DFT results

r2SCAN+rVV10 run on SbSe2 (C2/m) finished: pressure derivative of the band gap = -93.8 meV/GPa, theoretical bandgap volume deformation potential αV = 2.24 eV, theoretical aV (lowest direct gap) = 2.27 eV, incompressibility K = 23.9 GPa
r²SCAN run on Ba3MgSi2O8 (P-3, no. 147) finished: pressure derivative of the band gap = 31.3 meV/GPa, theoretical bandgap volume deformation potential αV = -3.15 eV, theoretical aV (lowest direct gap) = -3.04 eV, incompressibility K = 101 GPa